Crystal; Symmetry; Theory; Spectral reflectance R(λ) at 450 nm [%]; Spectral reflectance R(λ) at 550 nm [%]; Spectral reflectance R(λ) at 633 nm [%]; Spectral reflectance R(λ) at 650 nm [%]
MnFe3; P-6m2, hexagonal; r2SCAN; 54; 55; 55; 55
YNi2Ge; Pnma, orthorhombic; r2SCAN; 46; 56; 58; 58
YThOsGa; Amm2, orthorhombic; r2SCAN; 53; 56; 55; 56
Ti5VC3; C2/m; r2SCAN; 46; 46; 46; 46
SrYIn; I4/mmm, tetragonal; r2SCAN; 44; 58; 60; 58
W3Mo5; Amm2; r2SCAN; 58; 57; 59; 58
Ba2Sr2Ga3; C2/m, monoclinic; r2SCAN; 50; 56; 57; 57
Ti2RuPd; P4/mmm; r2SCAN; 51; 50; 46; 46
Pd3Bi2Sb2; C2/m, monoclinic; r2SCAN; 59; 65; 68; 68
Ni2Au2In; P4/mbm, tetragonal; r2SCAN; 52; 52; 56; 57
Zr3SbSe8; R-3m; r2SCAN+rVV10; 35; 35; 39; 39
V5Cr4Ru; P4/mmm, tetragonal; r2SCAN; 60; 58; 56; 55